Calculated properties

compound, system, theory, remark, "Mo 3d5/2 BE (vs. EF, one-point calibration to experiment) [eV]", XPS chemical shift of Mo 3d5/2 from the substrate component [eV], "Mo 3d5/2 XPS shift due to initial-state effects, measured from the substrate's own peak [eV]", Mo 3d5/2 core-level shift from the substrate line (final-state part only) [eV]
Mo(110) with one threefold-site O atom per two top-layer Mo atoms (2×1 periodicity), "surface Mo atom (bonded to 2 O and 10 Mo, and to O of the adsorbate; 1.1 Å below the adsorbate-free surface's top heavy atom) beside reacted Si(OEt)4 (split into C6H15O3Si (on Mo and O) and C2H5O (on Mo)), at a coverage of 0.89/nm²", r²SCAN ΔSCF on r²SCAN+rVV10 geometries, "its lab check passed, but had no case like this; other products may be lower", 228.40, 0.50, 0.64, -0.14